compound & space group & system & functional & remark & result \\
\hline
polar orthorhombic Hf$_{0.75}$Zr$_{0.25}$O$_2$ (space group 29) with cation-site Sr at 6.25% and compensating O vacancies on 3.12% of the O sublattice & - & stress-free, one SQS (Hf$_{23}$Zr$_7$Sr$_2$O$_{62}$), homogeneous switching, polar layers become spacers and spacers become polar & DFT (LDA) & the same calculation in r2SCAN+rVV10 missed its lab check; real films switch at far lower fields & intrinsic coercive field from the path's steepest slope (forward) 7.7 MV/cm; intrinsic coercive field from the path's steepest slope (backward) 1.9 MV/cm \\
C-type Y$_2$O$_3$ & - & H interstitial defect neighboring a Ca atom occupying an Y lattice site (H$_{i}$–Ca$_{Y}$), charge 0, on the Y site with 6 O at 2.28 Å, atom: Ca with 6 O at 2.28 to 2.45 Å, part of the defect & DFT-r2SCAN & - & Bader charge of Ca (ground state) 1.57 e \\
ZrSiO$_4$ & I4$_1$/amd, tetragonal & N interstitial defect (N$_{i}$) & DFT-r2SCAN & the spin is unsure; a lower state may be missing & unpaired electrons (charge +5) 0.0; unpaired electrons (charge +4) 1; unpaired electrons (charge +3) 0.0; unpaired electrons (charge +1) 0.0; unpaired electrons (charge 0) 1; unpaired electrons (charge -1) 0.0 \\
4H-SiC & P6$_3$mc, hexagonal & H interstitial defect neighboring a Ga atom occupying a Si lattice site (H$_{i}$–Ga$_{Si}$), 4H polytype, charge -1, spin 1/2, on the quasi-cubic site of Si, about Cs symmetry, nucleus: Si with 4 C at 1.87 to 1.91 Å and 1 H at 1.95 Å, 1.95 Å from the atom with the most spin, mean of 2 alike & r2SCAN on HSE06 geometries & this charge is never the stable one & net spin on the atom (in its Voronoi cell) 0.012 electrons \\
splitting of adsorbed SiCl$_4$ into adsorbed SiCl$_3$ and one Cl adatom on the Si-terminated (112) face of tetragonal WSi$_2$ precovered with chlorine at an areal density of 8.0 atoms/nm² & - & lateral cell area: 1.24 nm² & harmonic transition-state theory on r2SCAN+rVV10//rev-vdW-DF2 & the same calculation in rev-vdW-DF2 missed its lab check on clean surfaces' barriers; the surface itself rearranges; the layer has a lower arrangement that the search missed; the barrier may be too high, as the path starts above the reactants' lowest state; the layer rearranges into a higher form than its reference, and a lower one may exist; may include a further rebuilding of the surface; may be too fast, as any rise to the separated fragments isn't counted & log10 of the forward rate constant in s⁻¹ (200 °C) -22.7; log10 of the forward rate constant in s⁻¹ (300 °C) -16.7; log10 of the forward rate constant in s⁻¹ (400 °C) -12.5 \\
diamond(111), with one H on each top C atom, after adsorbing 13.7 H per nm² & - & reaction 1/2 H2(g) → H(surface), A = 0.88 nm² per surface cell & HSE06//r2SCAN+rVV10 & r2SCAN+rVV10 missed its lab check on metals; a rebuilt layer, which a real surface needn't reach & mean reaction energy (from zero up to this coverage) 0.08 eV; mean reaction energy (from 9.1 per nm² up to this coverage) -0.48 eV \\
In-Ga-Zn oxide (amorphous, 10:1:1 metal atomic ratio) & - & In atom (bonded to 5 O; 3.56 Å from the defect) at an O vacancy holding one H (charge +1; as H on metal; the missing O was bonded to 3 In and 1 Ga; nearest metals Ga at 1.9 Å, In at 2.3 Å, In at 2.5 Å, In at 2.8 Å and In at 3.5 Å) & DFT-r2SCAN & not checked against measurements; a learned potential made the glass; without the cell's charged background, about 0.2 eV higher per unit of positive charge; with the core hole its sign may differ & initial-state In 1s binding-energy shift (relative to its element's mean in the defect-free film) -0.02 eV; initial-state In 1s binding-energy shift (relative to the same atom without the defect) 0.05 eV \\
alpha-Ga$_2$O$_3$ & - & Cu interstitial defect (Cu$_{i}$), charge state +1, free-carrier scattering neglected, directionally averaged & HSE06 (partly with r2SCAN force constants) + T-matrix and Boltzmann transport & the same calculation in r2SCAN missed its lab check on dopants that give free carriers; the defect's scattering is probably a little low; rough, as an atom is too loosely held to be harmonic & threshold defect concentration (lowering the lattice thermal conductivity at 300 K by 10%) 4.6e+19 cm⁻³; threshold defect concentration (lowering the lattice thermal conductivity at 300 K by 50%) 8.7e+20 cm⁻³ \\
the aqueous cleavage of the Si-N bond of Si(CH3)2(NH2)-NHSiH3 (a cluster model of SiCN) by HF with HCl & - & 3 further explicit waters, etchant at 1 mol/L, its parts already together, associative path & LC-ωPBE-D3(BJ)/SMD//B3LYP-D4 & this method missed its lab check; ωB97M-V's Si-N barriers are far below those from measured etch rates & Gibbs energy barrier at 25 °C (largest rise from the reactants or any minimum reached first) 36.6 kJ/mol; log10 of the Eyring rate per bond in s⁻¹ (25 °C, 1 mol/L of preassociated etchant) 6.4 \\
phosphosilicate glass (PSG) with P:Si = 1:8 (Si$_{32}$P$_4$O$_{74}$ model) & - & reaction P-O + H2S → P-SH + H-O of one molecule with one P-O bond, at one 1.58 Å bond picked for a low transition state, with the attacked P bonded to 4 O, and the leaving O to 1 P and 1 Si at an angle of 143° to the bond, before the molecule comes & r2SCAN+rVV10 & the glass is a bond-switching model & Bader charge of the attacked P 3.77 e; Bader charge of the leaving O -1.61 e \\
Rh(111) with no preadsorbed species & - & band of the antisymmetric deformation of CH3 bonded to O (2 modes per cell) at the reacting site before the step OMe* → O* + CH3* (earlier: OMe is adsorbed alone), A$_{cell}$ = 1.0 nm² & r2SCAN+rVV10 & such values missed their lab check in r2SCAN+rVV10 & harmonic wavenumber (intensity-weighted mean) 1463 cm-1; harmonic wavenumber with D in place of H 1057 cm-1 \\
gaseous Mo(CO)(PF3) & - & name: carbonyl(trifluorophosphine)molybdenum & G0W0@ωB97X-D3(BJ)//ωB97X-D3(BJ) & not checked against measurements; a ground state's spin is unsure & binding energy of occupied level 13 (counted from the highest, with levels of like energy grouped) 15.4 eV; binding energy of occupied level 14 (counted from the highest, with levels of like energy grouped) 16.5 eV; binding energy of occupied level 15 (counted from the highest, with levels of like energy grouped) 17.6 eV; binding energy of occupied level 16 (counted from the highest, with levels of like energy grouped) 18.3 eV; binding energy of occupied level 17 (counted from the highest, with levels of like energy grouped) 21.7 eV; binding energy of occupied level 18 (counted from the highest, with levels of like energy grouped) 33.3 eV \\
non-crystalline In-Ga oxide of metal composition In:Ga = 1:2 & - & Ga atom (neighbours O at 1.79, 1.81, 1.85 and 1.86 Å; nearest metal Ga at 3.16 Å; 2.74 Å from the defect) at an O vacancy holding one H (charge 0; as H on metal; the missing O was bonded to 3 Ga; nearest metals Ga at 1.6 Å, Ga at 2.2 Å, Ga at 2.6 Å, Ga at 2.8 Å and Ga at 3.1 Å) & HSE06 on r2SCAN geometries & not checked against measurements; a learned potential made the glass; this method's Ga and In couplings were 30 to 70% too small in two measured radicals; the isotropic part lacks core polarization; this form is never the stable one in HSE06 & isotropic ⁶⁹Ga hyperfine coupling -22.6 MHz; principal ⁶⁹Ga hyperfine value (smallest in size) -22.2 MHz; principal ⁶⁹Ga hyperfine value (middle in size) -22.4 MHz; principal ⁶⁹Ga hyperfine value (largest in size) -23.3 MHz \\
an O vacancy with added 2 F near the interface of SiO2 on Si0.75Ge0.25(001) strained to Si & - & 0.3 Å into the Si0.75Ge0.25 from interface 1 & DFT-HSE06 & one site in one model; includes a wider rearrangement of the stack; not checked against measurements & binding energy (positive if bound) relative to 2 separate atoms of interstitial F 8.4 Å into the Si0.75Ge0.25 (Fermi level at the VBM of Si0.75Ge0.25) 3.68 eV; binding energy (positive if bound) relative to 2 separate atoms of interstitial F 8.4 Å into the Si0.75Ge0.25 (Fermi level at mid-gap of Si0.75Ge0.25) 4.59 eV; binding energy (positive if bound) relative to 2 separate atoms of interstitial F 8.4 Å into the Si0.75Ge0.25 (Fermi level at the CBM of Si0.75Ge0.25) 4.12 eV \\
Sn on Si's site near the interface of SiO2 on Si3N4 & - & 1.2 Å into the amorphous SiO2 from interface 2, at a site bonded to 1 N + 3 O, Fermi level at the VBM of amorphous Si3N4, against grey Sn and Si & HISS & one site in one model; a hybrid's energy for a metal is a doubtful reference; not checked against measurements & formation energy (charge 0) 4.69 eV; formation energy (charge -1) 7.82 eV; formation energy (charge -2) 11.26 eV \\
rutile SnO2 & P42/mnm & Hg on Sn's site, charge 0, spin 1, about D2h symmetry, nucleus: Hg with 6 O at 2.13 to 2.17 Å, part of the defect and with the most spin & DFT-HSE06 & the isotropic part lacks core polarization & isotropic ¹⁹⁹Hg hyperfine coupling a -1530 MHz; axial ¹⁹⁹Hg hyperfine coupling b (A∥ = a + 2b) -17.5 MHz \\